Compound & Space group & Case & Theory & Remark & Result \\
\hline
Magnéli phase O7V4 & - & element: V & PBEsol+U+V (U and V by linear response) & - & largest atomic magnetic moment from PBEsol+U+V 1.49 μ_B \\
Hf3V2Ge3 & P63/mcm & - & DFT-r2SCAN & - & V/N 16.9 Å³/atom \\
Rh2Ga & Pnma & - & DFT-r2SCAN & - & calculated band-gap energy 0.00 eV \\
Ag2WO4 & P-1 & - & DFT-r2SCAN & - & bulk modulus 61 GPa \\
Ti3Se3S & P63/m & - & r2SCAN+rVV10 & - & net spin moment 0.00 μ_B/atom \\
(001)-oriented LiMgZr surface & P4/nmm, no. 129 & - & the study of adsorption in HSE06+D4 (starting from r2SCAN's structures) & - & H* adsorption energy ΔE_ads (hybrid DFT, HSE06+D4) -0.69 eV; S* adsorption energy ΔE_ads (hybrid DFT, HSE06+D4) -3.28 eV; hydrogen adsorption energy minus sulfur adsorption energy using HSE06 with the D4 dispersion correction 2.59 eV \\
(110)-oriented Ba15F24O4Sn surface & Cm, no. 8 & - & DFT-r2SCAN & - & γ_surf 0.40 J/m² \\
AlO3V & R3c, no. 161 & - & DFT-HSE06 & - & calculated band-gap energy 2.94 eV \\
MgTa2N4 & Cmcm & interstitial H & the study of a defect (r2SCAN, against HSE06's band edges) & - & defect formation energy at mid-gap under the most favorable growth conditions 0.14 eV \\
NaRb8 & I4/mmm, no. 139 & - & r2SCAN+rVV10 & - & calculated band-gap energy 0.00 eV \\
AlCCrV & P-3m1, no. 164 & - & DFT-r2SCAN & - & V/N 11.6 Å³/atom \\
CdS4Sr2Zn & I-42m, no. 121 & - & DFT-r2SCAN & - & depth of the hole polaron level 1.14 eV; self-trapping energy of the hole polaron 0.29 eV \\
(100)-oriented Li2S4SiSn surface & I-42m, no. 121 & - & r2SCAN+rVV10 & - & γ_surf 0.55 J/m² \\
Ho3Te2Tl & Immm, no. 71 & - & RPBE & - & RPBE adsorption energy of H -0.13 eV \\
(10-10)-oriented RuSb3Zr5 surface & P6_3/mcm, no. 193 & - & DFT-r2SCAN & - & work function 4.31 eV \\
HfZn & Pnma, no. 62 & - & DFT-r2SCAN & - & net spin moment 0.00 μ_B/atom \\
Nb2Si & I4/mcm & - & DFT-PBEsol & - & density ρ 7.41 g/cm3; energy above the lowest-energy combination of other phases 25 meV atom⁻¹; N(EF) 0.67 per eV per atom \\
Ga2GeTe & I-42d, no. 122 & - & HSEsol & - & calculated min. direct gap 1.10 eV; calculated band gap in the presence of spin-orbit coupling 0.91 eV; density ρ 5.45 g/cm3; energy above the lowest-energy combination of other phases -15 meV atom⁻¹ \\
Sr3Al2O6 & P1 & (01-1) surface & DFT-r2SCAN & perhaps lowered by a distortion & γ_surf 1.17 J/m² \\
Cu2HfK2Se4 & C2/m, no. 12 & - & DFT-r2SCAN & - & modulus of rigidity (G) 25 GPa; E 63 GPa \\
NiAlGe & F-43m & (110) surface, no spin & r2SCAN+rVV10 & - & γ_surf 1.75 J/m² \\
Ga16Ir7Sc6 & Fm-3m, no. 225 & - & DFT-r2SCAN & - & net spin moment 0.00 μ_B/atom \\
α-AlBO4Pb & - & - & DFT-HSE06 & - & calculated min. direct gap 4.29 eV; density ρ 6.27 g/cm3; energy above the lowest-energy combination of other phases -17 meV atom⁻¹ \\
As6Ca5In2 & Pbam, no. 55 & - & DFT-r2SCAN & - & density ρ 4.43 g/cm3; energy above the lowest-energy combination of other phases 0 meV atom⁻¹; cohesive energy Ec 3.61 eV atom⁻¹ \\
O3SrZr & P6_3/mmc, no. 194 & - & DFT-HSE06 & - & calculated min. direct gap 4.89 eV; calculated band gap in the presence of spin-orbit coupling 4.89 eV \\
Hf3O8Si & C2, no. 5 & ISPIN = 1 & r2SCAN+rVV10 & - & density ρ 9.13 g/cm3; cohesive energy Ec 7.61 eV atom⁻¹ \\
CuF6Sn & P-1, no. 2 & - & DFT-HSE06 & - & calculated min. direct gap 4.69 eV \\
(100)-oriented AgS2 surface & Pa-3, no. 205 & - & the study of adsorption in HSE06 (starting from r2SCAN's structures) & - & ΔE_ads(CO) at the HSE06 level -0.59 eV \\
B4FeSc & Pbam, no. 55 & - & DFT-r2SCAN & - & V/N 8.6 Å³/atom \\
Ag2SnTe2Se & Cmc21 & - & r2SCANh & - & V/N 31.5 Å³/atom \\
SSeW & P-3m1, no. 164 & - & r2SCAN+rVV10 & - & bulk modulus 56 GPa \\
CaIn2O4 & Pnma & - & DFT-r2SCAN & - & net spin moment 0.00 μ_B/atom \\